An isolated sheet of CdCl2-type MnCl2 (number of layers: 1) was studied in rev-vdW-DF2 (remark: not the ground state), where its ionization potential equals 6.42 eV.
Within DFT-PBE, SnGeO4 (Cmmm) is found to have a computed widest gap near the Fermi level of 0.708 eV and a computed gap between filled and empty levels of 0.708 eV.
Within DFT (LDA), an isolated sheet of NiSO (R3m) (2-layer) is found to have a computed band gap of 0.00 eV.
Within optB86b-vdW, the (001) face of CoNiSi2 (P2_1) (film thickness 8.9 Å) (remark: doubtful: it includes the strain energy of another functional's geometry) is found to have a surface energy of 1.58 J/m2.